First-principles data

We ran DFT (PBEsol) on (B, H) co-doped anatase TiO$_{2}$ (1 B_Ti + 1 H_i in 16 f.u.) (lowest arrangement found, stress-free, space group P1, the ideal anatase cell's axes a ≤ b) (remark: the same calculation in r2SCAN+rVV10 missed its lab check) and found that its soft-mode frequency along a is 249 cm-1, its soft-mode frequency along b is 219 cm-1, its soft-mode frequency along c is 321 cm-1, its soft-mode share of the ionic permittivity along a is 0.29, its soft-mode share of the ionic permittivity along b is 0.16 and its soft-mode share of the ionic permittivity along c is 0.12.
We ran r²SCAN on HSE06 geometries on interstitial W in zinc-blende GaAs in F-43m (charge +2, spin 1, about C3v symmetry) and found that its net spin on all the As atoms is 0.48 electrons, its net spin on all the Ga atoms is 0.14 electrons and its net spin on all the W atoms is 1.38 electrons.
When a C atom (bonded to 2 O and C) of intact adsorbed acetic acid on bare zinc-blende ZnS(110) (coverage 0.82 per nm²) is calculated with HSE06 ΔSCF on r²SCAN+rVV10 geometries (remark: not checked against measurements; less sure, as electrons probably drifted into a level that the hole pulls down), the core-level C 1s binding-energy shift (relative to C bonded to 2 O and C in gaseous AcOH) is -0.65 eV.
When a PtSSe/HfS$_{2}$ stack with the upper layer slid 5/6 of the long diagonal away from AbC CbA stacking, PtSSe uppermost in Se-Pt-S order from the bottom (sites lettered from the bottom, anions in capitals, strained to a common lattice, AbC AcB is at 1/3) is calculated with r²SCAN+rVV10 (remark: not checked against measurements), the energy relative to AbC AcB stacking is 49.77 meV per unit cell, the interlayer spacing between the facing atomic planes is 3.469 Å and the electrostatic potential step (vacuum above minus below) is -668.8 mV.
We ran RPBE//r²SCAN+rVV10 on the etch step F2(g) → F (on a further Ge and a further Si) + F (on the site's own Si), with the surface's Ge-Si parted (the first reaction of F2 near the Si-Ge dimer bond of (*Ge)2(*GeF)SiF) on Si$_{0.5}$Ge$_{0.5}$(100) 2×1 with a single F bonded to each dimer atom (near the site: one Ge atom starts bonded to F at 1.74, Si at 2.40, Si at 2.41, Si at 2.46 Å, 1.22 nm² cell) (remark: not checked against measurements; one random arrangement of the alloy) and found that its adsorption energy before reaction (negative if bound) is 0.20 eV and its reaction energy (from the separated reactants to the product) is -6.00 eV.
When a C atom (bonded to H and 2 C) of intact adsorbed acetylacetone (enol) on aminated (001)-oriented monoclinic HfO$_{2}$ with surface densities of 3.8 nm⁻² for bridging NH$_{2}$ and 3.8 nm⁻² for bridging OH (coverage 0.95 per nm²) is calculated with PBEsol ΔSCF on r²SCAN+rVV10 geometries (remark: its lab check passed, but had no case like this; the surface is metastable, as it has a lower form; at best metastable, as a reacted form is lower), the core-level C 1s binding energy (from the vacuum level of the adsorbate-free surface, calibrated to one measured line) is 289.89 eV.
We ran ωB97M(2) with measured sublimation enthalpies and rev-vdW-DF2's formation energy of the solid on the reaction TiCpCl3(g) + 7 SiH3Cl(g) → TiSi2(s) + CpH(g) + 5 SiCl2(g) + 10 H2(g) (remark: the same calculation in ωB97M-V missed its lab check) and found that its reaction enthalpy at 298 K is 7.47 eV.
We ran LC-ωPBE-D3(BJ)/SMD//B3LYP-D4 on the aqueous cleavage of the Si-O bond of Si(OSiH3)(CH3)2-OSiH3 (a cluster model of a low-k organosilicate) by water (helped by NH3) (3 further explicit waters, etchant at 1 mol/L, associative path) (remark: this method missed its lab check; the change with temperature is unreliable) and found that its log10 of the Eyring rate per bond in s⁻¹ (80 °C, 1 mol/L of etchant) is -2.1.
We ran DD-PBE0 on HSE06 geometries on the complex formed by an Al dopant on a Zr site and an Y dopant on a Zr site in monoclinic zirconia in P2$_{1}$/c (charge -1, spin 1/2, about C1 symmetry, nucleus: Y with 7 O at 2.16 to 2.57 Å, part of the defect, 2.57 Å from the atom with the most spin) (remark: this charge is never the stable one; the isotropic part lacks core polarization) and found that its isotropic ⁸⁹Y hyperfine coupling a is -8.05 MHz and its axial ⁸⁹Y hyperfine coupling b (A∥ = a + 2b) is -1.86 MHz.
When the band of the symmetric C-H stretch of CH2 bonded to C and Ir (mixed with the antisymmetric C-H stretch of CH3 bonded to C; one mode per cell) at the reacting site before the step ZnEt* → Zn* + Et* (earlier: ZnEt2 dissociates at its bond to Et) on adsorbate-free Ir(111) (1.0 nm² cell) is calculated with r²SCAN+rVV10 (remark: such values missed their lab check in r2SCAN+rVV10; noisy force constants), the harmonic wavenumber is 3000 cm-1, the anharmonic wavenumber (Morse estimate) is 2865 cm-1 and the harmonic wavenumber with D in place of H is 2180 cm-1.
When an O atom (bonded to 4 In; 2.78 Å from the defect) at an O vacancy with one H 2.1 Å away (charge -1; as H on metal; the missing O was bonded to 1 In and 3 Zn; the metals nearest to the vacant site are Zn at 1.6 Å, Zn at 1.9 Å, In at 2.0 Å, Zn at 2.7 Å and Zn at 3.3 Å) in amorphous InGaZnO_x (In/Ga/Zn molar ratio 3/1/1) is calculated with LAK on r²SCAN geometries (remark: such values missed their lab check; a learned potential made the glass; it may ionize in a larger cell; metals trap two of the electrons, and in HSE06 such forms are almost never as stable as charge +1), the quadrupole coupling C_Q of ¹⁷O is -2.85 MHz.
When a neutral B atom on Al's site in clean AlAs(110) surface (1.36 nm² cell) is calculated with HSE06-D3(BJ)//r²SCAN+rVV10 (remark: r2SCAN+rVV10 missed its lab check), the segregation energy from the sixth atomic layer to the top atomic layer (negative if favourable) is -0.32 eV, the segregation energy from the sixth atomic layer to the second atomic layer (negative if favourable) is -0.08 eV, the segregation energy from the sixth atomic layer to the third atomic layer (negative if favourable) is -0.04 eV and the segregation energy from the sixth atomic layer to the fourth atomic layer (negative if favourable) is -0.03 eV.
When the reaction Mo(CH3NCH2)(N(CH3)2)* → Mo(N(CH3)2)* + CH3NCH2* on Mo/Si-terminated tetragonal MoSi2(110) is calculated with rev-vdW-DF2 (remark: this method missed its lab check; the saddle has no imaginary mode on a rigid slab; a much lower path may exist), the activation barrier from the adsorbed reactant is 1.54 eV.
We ran harmonic transition-state theory on rev-vdW-DF2 on dissociation of adsorbed cyclo[C(CH$_{2}$)CHCHCHCH] into cyclo[C(CH)CHCHCHCH]* and H* on Hf/N-terminated HfN(100) (remark: this method missed its lab check on barriers) and found that its log10 of the forward rate constant in s⁻¹ (200 °C) is -5.4, its log10 of the forward rate constant in s⁻¹ (300 °C) is -2.2, its log10 of the forward rate constant in s⁻¹ (400 °C) is 0.0, its log10 of the backward rate constant in s⁻¹ (300 °C, per site at unit coverages) is 5.0 and its log10 of the reaction probability per collision from the gas (300 °C) is 0.0.
We ran transition-state theory on HSE06-D3(BJ)//r²SCAN+rVV10 on the etch step (*Ge)(*Si)(*SiH)SiF + HF(g) + H2O(g) → (*Ge)(*Si)SiF2 + *SiH2 + H2O(g) (HF breaking the Si-Si dimer bond, with H2O as the proton's relay; Ge in place of one of the site's Si neighbours) on Si(100)-(2×1), with one H on each dimer atom (1.18 nm² cell) (remark: r2SCAN+rVV10 missed its lab check on barriers) and found that its log10 of the rate constant of crossing the barrier in s⁻¹ (from the adsorbed state, 250 °C) is 1.8 and its log10 of the rate constant of crossing the barrier in s⁻¹ (from the adsorbed state, 600 °C) is 5.9.
We ran r2SCAN meta-GGA on Si$_{2}$N$_{2}$O (disilicon dinitride oxide) in Cmc2$_{1}$ (sinoite structure, axes c < b < a, in tension along [100], other stresses relaxed) (remark: past the first instability in r2SCAN) and found that its volume change (at 30% tensile strain) is 12.5 %, its volume change (at 31.7% tensile strain) is 12.3 %, its volume change (at 32.5% tensile strain) is 11.9 % and its volume change (at 33.1% tensile strain) is 11.1 %.
When an O atom (bonded to 4 Zn; 3.25 Å from the defect) at interstitial H (charge -1; as a hydroxyl; nearest metals Zn at 2.3 Å, Zn at 2.4 Å, Zn at 2.5 Å, Ga at 2.5 Å and Zn at 2.7 Å) in amorphous Ga-Zn-O with Ga:Zn = 1:5 is calculated with r2SCAN meta-GGA (remark: such values missed their lab check; a learned potential made the glass; metals trap two of the electrons, and in HSE06 such forms are almost never as stable as charge +1; includes a lasting rearrangement of the glass), the quadrupole coupling C_Q of ¹⁷O is 1.13 MHz and the field-gradient asymmetry η is 0.69.
When ZnSe (F-43m) with a substitutional iodine concentration of 1.4×10²¹ cm⁻³ (6.25% of the selenium sublattice) (periodic array of neutral dopants, at the undoped r2SCAN lattice, no spin-orbit coupling) is calculated with HSE06 on r²SCAN geometries (remark: not checked against measurements; the sampled k-points may miss some valleys), the Fermi level above the conduction band edge is 1.438 eV.
We ran r2SCAN meta-GGA on the (101) twin boundary in MnP-type NiSi with interstitial carbon (0.99 solute atoms per nm²) (remark: a lower structure may exist) and found that its Bader charge of the C solute is -2.69 e.
When the reaction Si-C + HCl → Si-Cl + H-C of one molecule with one Si-C bond in a-SiC:H with 42 at.% H (modeled as Si$_{40}$C$_{44}$H$_{60}$) (at one 1.89 Å bond picked for a low product, with the attacked Si bonded to 4 C, and the leaving C to 1 H and 3 Si at angles of 84°, 113° and 116° to the bond, in the product) is calculated with r²SCAN+rVV10 (remark: the glass is a bond-switching model), the distance from the attacked Si to the leaving C is 3.43 Å, the distance from the attacked Si to the molecule's Cl is 2.11 Å, the distance from the molecule's Cl to the transferred H is 2.53 Å and the distance from the leaving C to the transferred H is 1.09 Å.
We ran r2SCAN meta-GGA on a Zn atom (bonded to 4 O at 1.94 to 2.04 Å) in amorphous In-Zn oxide (In:Zn = 5:1) (defect-free, quenched sample 5) (remark: such values missed their lab check; a learned potential made the glass; the sign means little, as η is near 1) and found that its quadrupole coupling C_Q of ⁶⁷Zn is 14.9 MHz and its field-gradient asymmetry η is 0.96.
When the reaction O(g) → O(surface) on InP(110) surface carrying 2.0 adsorbed oxygen atoms per nm², with no adsorbates beforehand (1.47 nm² cell) is calculated with rev-vdW-DF2//r²SCAN+rVV10 (remark: r2SCAN+rVV10 missed its lab check on metals; a rebuilt layer, which a real surface needn't reach), the mean reaction energy (from zero up to this coverage) is -5.87 eV.
When Li diffusion via vacancies in VN (vanadium nitride) in P$\bar{6}$m2 (on V's site, paired with a vacancy of V) is calculated with r2SCAN meta-GGA (remark: not checked against measurements; a structure wasn't relaxed in its final electronic state), the solute-vacancy binding energy (positive if they attract) is 0.38 eV.
When the (375) surface of TiN (titanium nitride) in Fm$\bar{3}$m (unreconstructed, vicinal to Ti-ended (111), second lowest-energy edge termination in PBEsol at midway chemical potentials, whose least coordinated atom is Ti with 2 neighbours, stoichiometric) is calculated with DFT (PBEsol) (remark: not checked against measurements), the surface energy (chemical potentials midway between the pure elements' limits) is 3.96 J/m².